Simulation summary

Formula, Case, Theory, Remark, Result
"hydroxylated rutile SnO2(110) with 4.7 terminal OH and 4.7 bridging OH per nm², with XeF2 adsorbed", "non-dissociative adsorption, θ = 0.78 nm⁻²", r2SCAN+rVV10, -, "distortion energy of the surface on adsorption 0.04 eV; adsorbate strain energy (distortion/interaction analysis) 0.00 eV; interaction energy between the distorted adsorbate and distorted surface -0.52 eV; ΔEc,nl on adsorption (nonlocal dispersion term) -0.24 eV; adsorption-induced change in zero-point energy 0.02 eV; top harmonic vibrational wavenumber of the adsorbate 528 1/cm"
"fluorinated α-Al2O3(0001) (5.1 nm⁻² terminal F, 5.1 nm⁻² bridging F) with adsorbed NH3", "non-dissociative adsorption, θ = 0.73 nm⁻²", r2SCAN+rVV10, a bond of the surface opens, "distortion energy of the surface on adsorption 1.05 eV; adsorbate strain energy (distortion/interaction analysis) 0.00 eV; interaction energy between the distorted adsorbate and distorted surface -2.76 eV; ΔEc,nl on adsorption (nonlocal dispersion term) -0.15 eV; adsorption-induced change in zero-point energy 0.15 eV; top harmonic vibrational wavenumber of the adsorbate 3512 1/cm"
ZrCl4 on am-HfO2 with a surface OH concentration of 6.7×10¹⁴ cm⁻², "non-dissociative adsorption, θ = 0.84 nm⁻²", r2SCAN+rVV10, "one small patch, and a learned potential made the glass; a bond of the surface opens", "distortion energy of the surface on adsorption 4.32 eV; adsorbate strain energy (distortion/interaction analysis) 3.13 eV; interaction energy between the distorted adsorbate and distorted surface -10.20 eV; ΔEc,nl on adsorption (nonlocal dispersion term) -0.61 eV; adsorption-induced change in zero-point energy 0.04 eV; top harmonic vibrational wavenumber of the adsorbate 380 1/cm"
"Ru(EtCp)2 adsorbed on hydroxylated monoclinic ZrO2(-111), with 4.5 bridging OH per nm²", "non-dissociative adsorption, θ = 0.75 nm⁻²", r2SCAN+rVV10, -, "distortion energy of the surface on adsorption 0.06 eV; adsorbate strain energy (distortion/interaction analysis) 0.03 eV; interaction energy between the distorted adsorbate and distorted surface -1.14 eV; ΔEc,nl on adsorption (nonlocal dispersion term) -0.67 eV"
"H2S adsorbed on AlN(10-10), with one F on each top Al and one H on each top N", "coverage 1.08 per nm², intact", r2SCAN+rVV10, -, "distortion energy of the surface on adsorption 0.03 eV; adsorbate strain energy (distortion/interaction analysis) 0.00 eV; interaction energy between the distorted adsorbate and distorted surface -0.50 eV; ΔEc,nl on adsorption (nonlocal dispersion term) -0.14 eV; adsorption-induced change in zero-point energy 0.06 eV; top harmonic vibrational wavenumber of the adsorbate 2697 1/cm"
"MeNH2 adsorbed on bare CoSi2(111), ending in a Si-Co-Si trilayer", "non-dissociative adsorption, θ = 0.91 nm⁻²", r2SCAN+rVV10, -, "distortion energy of the surface on adsorption 0.06 eV; adsorbate strain energy (distortion/interaction analysis) 0.04 eV; interaction energy between the distorted adsorbate and distorted surface -1.58 eV; ΔEc,nl on adsorption (nonlocal dispersion term) -0.24 eV"
"HF adsorbed on OH-terminated Si(111), with one OH on each top Si atom", "non-dissociative adsorption, θ = 0.87 nm⁻²", r2SCAN+rVV10, an idealized termination, "distortion energy of the surface on adsorption 0.23 eV; adsorbate strain energy (distortion/interaction analysis) 0.14 eV; interaction energy between the distorted adsorbate and distorted surface -1.17 eV; ΔEc,nl on adsorption (nonlocal dispersion term) -0.08 eV; adsorption-induced change in zero-point energy 0.07 eV; top harmonic vibrational wavenumber of the adsorbate 2637 1/cm"
atomic Cl adsorbed on amorphous SiO2 with 4.1 F per nm², adsorbate surface density 0.69 × 10¹⁸ m⁻², r2SCAN+rVV10, "one small patch, and a learned potential made the glass; the surface is metastable, as it has a lower form", "distortion energy of the surface on adsorption 0.01 eV; interaction energy between the distorted adsorbate and distorted surface -0.39 eV; ΔEc,nl on adsorption (nonlocal dispersion term) -0.17 eV; adsorption-induced change in zero-point energy 0.01 eV"